When AsMn2Pd8 [No. 123] is calculated with DFT (r2SCAN), the ω_p is 2.98 eV, the RMS Fermi velocity is 4.24 ×10⁵ m/s, the λ × ρ_0 is 26.3 ×10⁻¹⁶ Ω m², the lowest plasma frequency ω_p is 2.11 eV, the largest intraband plasma frequency is 3.33 eV and the ρ_0λ along the best axis is 21.7 ×10⁻¹⁶ Ω m².
When ordered RhSb0.5As0.5 [No. 31] is calculated with DFT (r2SCAN), the ω_p is 3.23 eV, the RMS Fermi velocity is 4.18 ×10⁵ m/s, the λ × ρ_0 is 22.0 ×10⁻¹⁶ Ω m², the lowest plasma frequency ω_p is 2.49 eV, the largest intraband plasma frequency is 3.63 eV and the ρ_0λ along the best axis is 17.2 ×10⁻¹⁶ Ω m².
We ran DFT (r2SCAN) on Co4ZnZr5 [No. 123] and found that its ω_p is 2.67 eV, its RMS Fermi velocity is 3.39 ×10⁵ m/s, its λ × ρ_0 is 26.6 ×10⁻¹⁶ Ω m², its lowest plasma frequency ω_p is 1.20 eV, its largest intraband plasma frequency is 3.15 eV and its ρ_0λ along the best axis is 19.4 ×10⁻¹⁶ Ω m².
When Au2In2Ga [P21/m] is calculated with DFT (r2SCAN), the ω_p is 6.42 eV, the RMS Fermi velocity is 10.0 ×10⁵ m/s, the λ × ρ_0 is 12.4 ×10⁻¹⁶ Ω m², the lowest plasma frequency ω_p is 5.13 eV, the largest intraband plasma frequency is 7.36 eV and the ρ_0λ along the best axis is 9.78 ×10⁻¹⁶ Ω m².
When AuNiSb2 [No. 164] is calculated with DFT (r2SCAN), the ω_p is 5.95 eV, the RMS Fermi velocity is 8.47 ×10⁵ m/s, the λ × ρ_0 is 12.2 ×10⁻¹⁶ Ω m², the lowest plasma frequency ω_p is 5.00 eV, the largest intraband plasma frequency is 6.37 eV and the ρ_0λ along the best axis is 10.8 ×10⁻¹⁶ Ω m².
We ran DFT (r2SCAN) on Cu5GaLa12 [No. 71] and found that its ω_p is 2.05 eV, its RMS Fermi velocity is 1.91 ×10⁵ m/s, its λ × ρ_0 is 24.5 ×10⁻¹⁶ Ω m², its lowest plasma frequency ω_p is 1.84 eV, its largest intraband plasma frequency is 2.38 eV and its ρ_0λ along the best axis is 19.2 ×10⁻¹⁶ Ω m².
We ran DFT (r2SCAN) on Au3PtZr4 [No. 8] and found that its ω_p is 2.43 eV, its RMS Fermi velocity is 2.43 ×10⁵ m/s, its λ × ρ_0 is 22.3 ×10⁻¹⁶ Ω m², its lowest plasma frequency ω_p is 2.16 eV, its largest intraband plasma frequency is 2.66 eV and its ρ_0λ along the best axis is 20.6 ×10⁻¹⁶ Ω m².
We ran DFT (r2SCAN) on ZrPd2In2 [Pmmn] and found that its ω_p is 3.82 eV, its RMS Fermi velocity is 5.21 ×10⁵ m/s, its λ × ρ_0 is 18.9 ×10⁻¹⁶ Ω m², its lowest plasma frequency ω_p is 1.99 eV, its largest intraband plasma frequency is 4.71 eV and its ρ_0λ along the best axis is 12.9 ×10⁻¹⁶ Ω m².
When Ti2FePt [P4/mmm] is calculated with DFT (r2SCAN), the ω_p is 4.54 eV, the RMS Fermi velocity is 4.61 ×10⁵ m/s, the λ × ρ_0 is 11.6 ×10⁻¹⁶ Ω m², the lowest plasma frequency ω_p is 1.98 eV, the largest intraband plasma frequency is 5.39 eV and the ρ_0λ along the best axis is 8.40 ×10⁻¹⁶ Ω m².
When B4Fe9Rh3 [No. 6] is calculated with DFT (r2SCAN), the ω_p is 2.69 eV, the RMS Fermi velocity is 2.40 ×10⁵ m/s, the λ × ρ_0 is 20.9 ×10⁻¹⁶ Ω m², the lowest plasma frequency ω_p is 2.51 eV, the largest intraband plasma frequency is 2.94 eV and the ρ_0λ along the best axis is 18.7 ×10⁻¹⁶ Ω m².
When Rh5Sr2Zn12 [No. 166] is calculated with DFT (r2SCAN), the ω_p is 2.55 eV, the RMS Fermi velocity is 2.45 ×10⁵ m/s, the λ × ρ_0 is 20.5 ×10⁻¹⁶ Ω m², the lowest plasma frequency ω_p is 2.46 eV, the largest intraband plasma frequency is 2.74 eV and the ρ_0λ along the best axis is 17.5 ×10⁻¹⁶ Ω m².
We ran DFT (r2SCAN) on GaInPd2Sr [No. 129] and found that its ω_p is 5.13 eV, its RMS Fermi velocity is 6.81 ×10⁵ m/s, its λ × ρ_0 is 13.3 ×10⁻¹⁶ Ω m², its lowest plasma frequency ω_p is 4.35 eV, its largest intraband plasma frequency is 5.48 eV and its ρ_0λ along the best axis is 11.2 ×10⁻¹⁶ Ω m².